Formula; Space group; Case; Method; Remark; Result
tetragonal CoPd₈; I4/mmm; -; rMS-RPBEl; -; "density of states N(E) averaged over approximately EF ± 0.4 eV 1.116 states/eV per atom; spin polarization P close to the Fermi level -17.15 %; maximum local spin moment 2.299 Bohr magnetons"
orthorhombic Ca₄AgCuN₂(010) surface; Amm2; 7.0 Å thin film; PET-OMAD-S (machine-learned potential); -; specific surface energy 0.96 J m⁻²
tetragonal Ti₃Te₂; I4/mmm; neutral titanium monovacancy (V_{Ti}) (10-fold site), supercell of 45 atoms; r²SCAN+D3(BJ); -; density of states N(E) averaged over approximately EF ± 0.4 eV 0.735 states/eV per atom
rhombohedral BiRhF₆; R3̄; rhodium-site platinum (Pt_{Rh}), 1/4 substitution; r²SCANh; -; "calculated largest gap near EF 1.965 eV; calculated HOMO-LUMO energy gap ΔEHL 1.965 eV; total spin magnetic moment of the cell 1 Bohr magnetons; maximum local spin moment 0.629 Bohr magnetons"
MnB; I41/amd; Ti substituting for Mn, 1 in 16; r²SCAN; -; "lattice parameter a 2.968 Å; unit cell dimension c 15.41 Å; mean distance between the dopant and its 7 nearest neighbours 2.261 Å; per-atom volume change ΔV/V0 0.994 %"
trigonal Sc₃HfSn₂C₂; P3m1; neutral carbon monovacancy (V_{C}) (next to 3 Hf and 3 Sc), supercell of 32 atoms; r²SCAN; -; "average outward movement of the atoms coordinating the defect site 0.073 Å; largest displacement of a host atom 0.079 Å"
cubic HfMnIr₂(110) surface; Fm3̄m; 8.9 Å thin film; r²SCAN; -; total magnetic moment per atom 1.12 μ_B/atom
La2Pt2Au; P4/mbm; (101) surface, 12.1 Å film; vdW-DF2; -; WF 3.31 eV
MnSnSe4; -; neutral Se-on-Sn antisite in a sheet, 36-atom cell, from the pure elements; r²SCAN; -; defect formation energy 1.70 eV
orthorhombic Rh₄Cu₂Ag₃; Immm; -; PET-OMAD-S (machine-learned potential); -; "polycrystalline shear wave velocity 2.235 km s⁻¹; Debye temperature derived from elastic moduli 310.2 K"
Mn2Pt6Ni; Fmmm; (010) surface, 11.3 Å film; SOGGA; not the ground state; WF 5.33 eV
hexagonal PtPd(112̄0) surface; P6̄m2; 6.8 Å thin film; EAM (force field); -; specific surface energy 2.20 J m⁻²